* gas-phase reaction SeH(hmds) → Se + SiMe3(NHSiMe3), hmds: bis(trimethylsilyl)amido: ωB97M-V//PBE0-D3(BJ) (remark: not checked against measurements; the products need a change of spin) enthalpy of activation, ΔH‡, at T = 298 K for one step 143.7 kJ/mol, Gibbs free energy of activation at 298 K and 1 bar (one step) 145 kJ/mol, Gibbs free energy of activation at 500 K and 1 bar (one step) 147 kJ/mol, Gibbs free energy of activation at 700 K and 1 bar (one step) 149 kJ/mol
* gas-phase reaction ZrCp(OiPr)3 → ZrCpH(OiPr)2 + Me2CO: ωB97M(2)//PBE0-D3(BJ) (remark: not checked against measurements; the saddle lies below the separated products) enthalpy of activation, ΔH‡, at T = 298 K for one step 193.2 kJ/mol
* gas-phase reaction Si(nPr)(OMe)3 + H2O → Si(OH)(OMe)3 + C3H8: ωB97M(2)//PBE0-D3(BJ) (remark: not checked against measurements; the barrier from the reactants' complex may be much higher) one-step enthalpic barrier at 298 K, measured from the isolated reactants 169.4 kJ/mol
* gas-phase reaction ZrH4 + H2S → ZrH3(SH) + H2: ωB97M(2)//PBE0-D3(BJ) (remark: not checked against measurements; the reactants first form a complex; the barrier from the reactants' complex may be much higher) one-step enthalpic barrier at 298 K, measured from the isolated reactants -26.8 kJ/mol